Simulation summary

Compound; Symmetry; Case; Theory; Remark; Result
tetragonal MgZrZn; P4/nmm; -; rev-vdW-DF2; -; average DOS within approximately ±0.2 eV of the Fermi level 0.568 states/eV per atom
trigonal ZnBi2; P-3m1; strained +3.6% in shear between [1-100] and [0001]; optB88-vdW; doubtful: the cells may differ in a second way, such as a distortion that only some of them made, so their differences needn't come from the stated change; average DOS within approximately ±0.2 eV of the Fermi level 0.442 states/eV per atom
monoclinic MgGa; C2/m; +1.6% [001] uniaxial strain; DFT (LDA); doubtful: the cells may differ in a second way, such as a distortion that only some of them made, so their differences needn't come from the stated change; "average DOS within approximately ±0.2 eV of the Fermi level 0.384 states/eV per atom; ⟨vF⟩ 10.20 10⁵ m/s"
hexagonal zirconium monophosphide; P63/mmc; -; TM; -; "average DOS within approximately ±0.2 eV of the Fermi level 0.543 states/eV per atom; ⟨vF⟩ 4.553 10⁵ m/s"
tetragonal WMoPt2; P4/mmm; -; DFT (LDA); -; "average DOS within approximately ±0.2 eV of the Fermi level 0.799 states/eV per atom; ⟨vF⟩ 4.380 10⁵ m/s"
ZrCoGe; P63/mmc; -; PBEsol+SOC; -; average DOS within approximately ±0.2 eV of the Fermi level 0.882 states/eV per atom
HfWN; P4/nmm; -; DFT (r2SCAN); -; "average DOS within approximately ±0.2 eV of the Fermi level 0.403 states/eV per atom; elastic tensor component C11 510.3 GPa; elastic tensor component C12 168.2 GPa; elastic tensor component C13 176.3 GPa; elastic tensor component C33 496.2 GPa"
monoclinic ZrW2NbC4; C2/m; (001) biaxial strain, ε = +1.6%; DFT-PBEsol; -; "average DOS within approximately ±0.2 eV of the Fermi level 0.297 states/eV per atom; energy relative to the unstrained structure 11.86 meV per atom; mean in-plane stress σ∥ (positive = tensile) 10.66 GPa"
orthorhombic TiW3; Immm; -; DFT (LDA); -; "average DOS within approximately ±0.2 eV of the Fermi level 0.731 states/eV per atom; ⟨vF⟩ 4.507 10⁵ m/s"
tetragonal CaMgGa2Al; I-4m2; -; WC; -; average DOS within approximately ±0.2 eV of the Fermi level 0.251 states/eV per atom
Pt5CuSi; P4/mmm; on the lattice of Pt5AgSi; SG4; -; "average DOS within approximately ±0.2 eV of the Fermi level 0.829 states/eV per atom; VRH shear modulus G 70.09 GPa; polycrystalline Young's modulus (Hill) 188.1 GPa; elastic tensor component C11 273.9 GPa; elastic tensor component C12 177.5 GPa; elastic tensor component C13 157.4 GPa"
monoclinic Sn3SiC; Cm; -; DFT (r2SCAN); -; average DOS within approximately ±0.2 eV of the Fermi level 0.114 states/eV per atom